Calculated properties

La5Pt2Sn (Fmmm, #69) by rev-vdW-DF2 -> DOS near EF (about ±0.4 eV) 1.056 states/eV per atom
Sb3Se4 (R-3m, #166), neutral V_Se (6-fold site), 49-site supercell by r2SCAN+D3(BJ) -> DOS near EF (about ±0.4 eV) 0.239 states/eV per atom
NbIr4Al5 (P4/mmm), Cd substituting for Al (site 3 of 3), 1 in 20 by PET-OMat-S (machine-learned potential) -> substitution energy 2.7 eV
Pd5AgSn3 (P63/mcm), neutral Sn vacancy, 36-atom cell by DFT (PBEsol) -> DOS near EF (about ±0.4 eV) 0.429 states/eV per atom
Y3CuAl5 (P-62m, #189), (10-10) surface plane, t_film = 18.1 Å by HSE06 hybrid DFT -> DOS near EF (about ±0.2 eV) 0.327 states/eV per atom
TiTaNb2N4 (P4mm), (110) surface, 10.8 Å film by DFT (PBEsol) -> vacuum work function 3.1 eV
Sr4Nb3O10 (I4/mmm) by HSE12s -> DOS near EF (about ±0.4 eV) 0.180 states/eV per atom
Fe7Ni3 (C2/m, #12), (100) surface plane, t_film = 12.6 Å by r2SCAN meta-GGA -> magnetic moment 2.2 Bohr magnetons per atom
lanthanum oxide (R-3c, #167), (0001) surface plane, t_film = 10.3 Å by PBEsol+D3(BJ) -> valence band maximum below the vacuum level 2.8 eV
Ni3Ag3Sn2 (R-3m, #166), (11-20) surface plane, t_film = 10.9 Å by r2SCAN meta-GGA -> surface energy σ 1.1 J/m^2
Ba2PtGa (R3m, #160), (11-20) surface plane, t_film = 9.0 Å by MVS -> DOS near EF (about ±0.2 eV) 0.733 states/eV per atom
WPO5 (C2/c, #15), As_O (site 2 of 3), sublattice concentration 1/20 by MS-B86bl -> DOS near EF (about ±0.4 eV) 0.361 states/eV per atom
A15 V3Ir, Pb_V, sublattice concentration 1/24 by HSE06 hybrid DFT (remark: doubtful: it includes the strain energy of another functional's geometry) -> substitution energy 3.0 eV
Rb2PdI2Br4 (I4/mmm, #139), Cl_Br, sublattice concentration 1/16 by r2SCAN meta-GGA -> calculated largest eigenvalue gap in the neighborhood of the Fermi level 0.686 eV, calculated highest occupied to lowest unoccupied eigenvalue gap 0.686 eV
Ti2Ag (I4/mmm, #139), Cd_Ti, sublattice concentration 1/18 by DFT-LDA (remark: doubtful: it includes the strain energy of another functional's geometry) -> substitution energy 0.5 eV
Cs2AgAs (Cmcm) by r2SCAN meta-GGA -> Debye characteristic temperature from elastic data 115.6 K